Computed values

Compound	Symmetry	Theory	Theoretical band gap [eV]
BiBrSbSe	R3̄m	HSE06	0.47
Cu₂S₂Se₂SnZn	Pmn2₁	HSE06 with spin-orbit coupling	1.04
AgCd2AlSe4	I-42m	DD-r2SCANH with spin-orbit coupling	2.15
AlIn₂N₃	Cmc2₁	HSE06	2.07